DFT results

1. monoclinic Y5Ir3 (space group Cc), Y-site Ca (Ca_{Y}) (5-fold site), 1 in 20: HSE06 substitution energy 0.7 eV
2. monoclinic Mg9LaY2 (space group C2/m), neutral vacancy on the Mg sublattice (V_{Mg}) (site 1 of 3), 36-atom cell: PBEsol density of states within about 0.4 eV of the Fermi level 0.943 states/eV per atom